When gaseous Ga(O)Me (name: methyloxogallium) is calculated with ωB97M-V//ωB97X-D3(BJ), the Ga 4s contribution to the orbital occupied by the extra electron at the optimized anion geometry is 26 %, the Ga 4p contribution to the orbital occupied by the extra electron at the optimized anion geometry is 24 %, the O 2p contribution to the orbital occupied by the extra electron at the optimized anion geometry is 21 %, the C 2p contribution to the orbital occupied by the extra electron at the optimized anion geometry is 10 %, the C 2s contribution to the orbital occupied by the extra electron at the optimized anion geometry is 4 % and the residual weight of the relaxed anion's extra-electron orbital after projecting out the occupied free-atom shells is 13 %.
When planar-constrained hexagonal h-Al0.75Sc0.25N with 16.7% of the cations replaced by Y (in-plane lattice fixed to that of wurtzite (0001) at +3% biaxial strain, one Al28Sc12Y8N48 special quasirandom structure) is calculated with HSE06 on r2SCAN+rVV10 geometries (remark: not checked against measurements), the valence band maximum relative to that of the wurtzite film, aligned at the anions is 0.81 eV and the CBM relative to the wurtzite film's CBM (anion-aligned) is -0.41 eV.
When Ta_Si in the topmost plane of tetragonal MoSi2(112) (Si termination) is calculated with BEEF-vdW on rescaled rev-vdW-DF2 geometries (remark: the same calculation in rev-vdW-DF2 missed its lab check on pure metals), the Ta_Si defect formation energy with chemical potentials from solid Ta and solid Si is 1.39 eV and the solute segregation energy (zero at the corresponding site 4.4 Å deep, negative where this site is more stable) is -0.21 eV.
When the reaction RuF5* + SiI3* → RuF4* + SiFI3* on Ru/Si-terminated CsCl-type RuSi(110) is calculated with harmonic transition-state theory on r2SCAN+rVV10//rev-vdW-DF2 (remark: the same calculation in rev-vdW-DF2 missed its lab check on barriers; only an estimate, as no saddle converged; further bonds break past the saddle), the log10(k_f/s⁻¹) at 200 °C, per site at unit coverages is 2.5, the log10(k_f/s⁻¹) at 300 °C, per site at unit coverages is 3.8, the log10(k_f/s⁻¹) at 400 °C, per site at unit coverages is 4.8 and the log10 k_b (s⁻¹ per site, unit coverages) at 300 °C is 12.0.
We ran r2SCAN+rVV10 on the etch step *AlF + HCl(g) → *AlF-Cl + H (on 1 N) (HCl splitting its H-Cl bond) on F/H-terminated AlN(10-10) (one F per surface Al, one H per surface N) (0.93 nm² supercell) and found that its newly formed Al–Cl bond distance in the product state is 2.11 Å.
When P randomly substituted for Si in TiSi2 (titanium disilicide) [Fddd, #70] (concentration 18% on the silicon sublattice, 11.9 per 100 sites overall) is calculated with DFT-PBEsol, the closest P···P contact is 2.50 Å, the smallest separation between any phosphorus atom and its nearest titanium neighbour is 2.45 Å, the smallest separation between any phosphorus atom and its nearest silicon neighbour is 2.42 Å, the closest Ti···Ti contact is 2.99 Å, the smallest separation between any titanium atom and its nearest silicon neighbour is 2.49 Å and the closest Si···Si contact is 2.45 Å.
We ran DFT (r2SCAN) on Au on the Hf site in ordered Hf0.5Zr0.5O2 [Pc, #7] (polar orthorhombic phase, alternating Hf/Zr (001) layers, charge state -1) and found that its O Bader charge (mean of 2 atoms, 2.0 Å from defect centre) is -1.13 e, its O Bader charge (mean of 2 atoms, 2.1 Å from defect centre) is -1.17 e, its Bader partial charge q on one oxygen atom lying 2.6 Å from the defect center is -1.28 e, its Bader partial charge q on one oxygen atom lying 2.7 Å from the defect center is -1.30 e, its Bader partial charge q on one oxygen atom lying 2.8 Å from the defect center is -1.27 e and its Bader partial charge q on one oxygen atom lying 3.2 Å from the defect center is -1.32 e.
When the reaction HfCl4 → HfCl3* + Cl* at a full inhibitor layer of 1,3-diisopropylimidazol-2-ylidene (bound by IiPr → C9H15N2* + ½ H2; 1.3 per nm²) on bare W(110) slab (surface cell area 1.48 nm², p = 10 Pa) is calculated with transition-state theory on optB88-vdW//r2SCAN+rVV10 (remark: not checked against measurements; with estimated vibrations), the Arrhenius activation energy E_a with the adsorbed state as initial state, T = 250 °C is 0.07 eV, the lg(k/s⁻¹) for the reaction starting from the adsorbed state, 250 °C is 12.4, the log10 of the backward rate constant (s⁻¹) at 250 °C is 11.0 and the log10(r_fwd / s⁻¹) per site at 250 °C, reverse reaction neglected is 4.1.
When B on the C site in 4H-silicon carbide (quasi-cubic C site, spin moment 2 μB in charge state +1 and 1 μB in charge state 0) is calculated with DD-r2SCAN (remark: such barriers missed their lab check, and real ones can be far lower), the classical hole capture barrier at charge 0 from the configuration coordinate diagram is 0.00 eV and the Marcus barrier for hole capture in charge state 0 is 0.01 eV.
When an O atom (bonded to 3 In; 3.36 Å from the defect) at an O vacancy holding one H (charge -1; as H on metal; the missing O was bonded to 4 In; nearest metals Ga at 1.6 Å, In at 2.2 Å, In at 2.3 Å, In at 2.6 Å and In at 3.7 Å) in a-In-Ga-O (cation ratio In:Ga = 3:1) is calculated with DFT (r2SCAN) (remark: not checked against measurements; a learned potential made the glass; it may ionize in a larger cell; metals trap two of the electrons, and in HSE06 such forms are almost never as stable as charge +1; without the cell's charged background, about 0.2 eV higher per unit of positive charge; with the core hole its sign may differ), the initial-state O 1s binding energy relative to the average for oxygen in the defect-free film is 0.04 eV and the O 1s binding energy shift without final-state effects, relative to the same atom in the absence of the defect is 0.15 eV.
When the reaction CH3CH* → CH3C* + H* on Co/Si-terminated CoSi(100) is calculated with harmonic transition-state theory on rev-vdW-DF2 (remark: this method missed its lab check on barriers), the log10(k_1/s⁻¹), forward step, T = 200 °C is 7.3, the log10(k_1/s⁻¹), forward step, T = 300 °C is 8.4, the log10(k_1/s⁻¹), forward step, T = 400 °C is 9.2 and the log10 k_b (s⁻¹ per site, unit coverages) at 300 °C is 9.8.
When Re on the Ga site in InGaZnO4 (IGZO) [P2/m, #10] (Ga/Zn row ordering, q = +3, S = 1/2, near-Cs symmetry) is calculated with hybrid DFT (HSE06), the combined contribution of all gallium atoms to the net spin magnetisation is 0.01 electrons, the combined contribution of all indium atoms to the net spin magnetisation is 0.01 electrons, the combined contribution of all oxygen atoms to the net spin magnetisation is 0.30 electrons, the combined contribution of all rhenium atoms to the net spin magnetisation is 0.68 electrons and the combined contribution of all zinc atoms to the net spin magnetisation is 0.00 electrons.